{"formula": "InP", "sg": "F-43m", "case": "Se on P's site at the P core of the 90° Shockley partial, Burgers vector 1/6⟨112⟩, line along ⟨110⟩, glide plane (111), core structure: glide set, with the double-period reconstruction, one defect per 16.7 Å of line", "xc": "r²SCAN", "remark": "not checked against measurements; includes the potential of a charged line, which depends on the cell", "charge transition level ε(+1/-1) at the dislocation core, relative to the bulk VBM [eV]": 0.56}
{"formula": "carbon (C)", "sg": "Fd-3m", "case": "sulfur replacing carbon at the Shockley partial of 90° character, Burgers vector 1/6⟨112⟩, line along ⟨110⟩, glide plane (111), core structure: glide set, with the double-period reconstruction, one defect per 10.1 Å of line", "xc": "HSE06 on r2SCAN geometries", "remark": "not checked against measurements", "(+1/0) transition level above the bulk valence band maximum for the defect in bulk material [eV]": 3.65, "(0/-1) transition level above the bulk valence band maximum for the defect in bulk material [eV]": 5.23}
{"formula": "silicon carbide (SiC)", "sg": "F-43m", "case": "interstitial Si at the Si core of the 90° Shockley partial, Burgers vector 1/6⟨112⟩, line along ⟨110⟩, glide plane (111), core structure: glide set, with the double-period reconstruction, one defect per 12.3 Å of line", "xc": "r²SCAN", "remark": "not checked against measurements; an electronic state is unsure", "charge transition level ε(+2/0) at the dislocation core, relative to the bulk VBM [eV]": 1.24, "(+3/+2) transition level above the bulk valence band maximum for the defect in bulk material [eV]": 1.28, "(+2/0) transition level above the bulk valence band maximum for the defect in bulk material [eV]": 1.42}